First-principles data

r2SCAN gives Be2MgSe3 [Cc] (remark: signs depend on the cell's orientation) an electrooptic constant r13 of 0.06 pm/V and an electrooptic constant r23 of 0.02 pm/V. r²SCAN and r²SCAN+rVV10 gives MgSe [R3m] (remark: signs depend on the cell's orientation) an electrooptic constant r13 of -0.05 pm/V and an electrooptic constant r51 of 0.01 pm/V. r2SCAN predicts that 18H-SiC (remark: signs depend on the cell's orientation) has an electrooptic constant r33 of -0.15 pm/V. r2SCAN gives Mg3SeS2 [Cc] (remark: signs depend on the cell's orientation) an electrooptic constant r51 of 0.09 pm/V, an electrooptic constant r42 of 0.08 pm/V, an electrooptic constant r31 of 0.00 pm/V and an electrooptic constant r53 of 0.00 pm/V. r²SCAN and r²SCAN+rVV10 predicts that SiNF [Pmn21] (remark: signs depend on the cell's orientation) has an electrooptic constant r33 of -0.54 pm/V. r2SCAN gives GaSi3C3N [Pm] (remark: signs depend on the cell's orientation) an electrooptic constant r62 of 0.32 pm/V, an electrooptic constant r53 of 0.28 pm/V, an electrooptic constant r21 of 0.19 pm/V, an electrooptic constant r11 of 0.18 pm/V, an electrooptic constant r33 of -0.14 pm/V and an electrooptic constant r31 of 0.11 pm/V. r2SCAN predicts that ZnNa2Si2O6 [Fdd2] (remark: signs depend on the cell's orientation) has an electrooptic constant r42 of 0.27 pm/V and an electrooptic constant r51 of 0.06 pm/V. r2SCAN predicts that Al2CO [I-42d] (remark: signs depend on the cell's orientation) has an electrooptic constant r41 of -0.60 pm/V and an electrooptic constant r63 of -0.43 pm/V. r2SCAN predicts that BeZnSi2N4 [I-4] (remark: signs depend on the cell's orientation) has an electrooptic constant r13 of -0.12 pm/V, an electrooptic constant r41 of -0.12 pm/V, an electrooptic constant r63 of -0.10 pm/V and an electrooptic constant r51 of -0.06 pm/V. r2SCAN gives Zn2SnSiN4 [I-4] (remark: signs depend on the cell's orientation) an electrooptic constant r63 of 0.07 pm/V. r2SCAN gives Al2AsP [I-42d] (remark: signs depend on the cell's orientation) an electrooptic constant r41 of 0.89 pm/V and an electrooptic constant r63 of 0.89 pm/V. r²SCAN and r²SCAN+U predicts that NiNa2O2 [Cmc21] (remark: signs depend on the cell's orientation) has an electrooptic constant r33 of -0.67 pm/V and an electrooptic constant r42 of -0.18 pm/V. r2SCAN predicts that ScAlN2 [Pmc21] (remark: signs depend on the cell's orientation) has an electrooptic constant r33 of -0.18 pm/V. r2SCAN predicts that AlGaN2 [I-42d] (remark: signs depend on the cell's orientation) has an electrooptic constant r63 of 0.27 pm/V and an electrooptic constant r41 of 0.25 pm/V. r2SCAN gives monoclinic Cu2SiS3 (remark: signs depend on the cell's orientation) an electrooptic constant r33 of -0.57 pm/V.